Calculations on a free-standing rutile (P42/mnm) GeO2(110) slab with 4 cation layers (2×1 lateral supercell (A = 36 Å²), top and bottom surfaces each carrying 4 HF) with r2SCAN+rVV10 (remark: not checked against measurements) yield a diagonal component of the surface stress tensor along the 5.75 Å cell edge (tension positive) of -0.37 N/m, a surface stress component perpendicular to the 5.75 Å axis (positive in tension) of 0.32 N/m and a magnitude of the surface shear stress along the 5.75 Å cell edge of 0.00 N/m.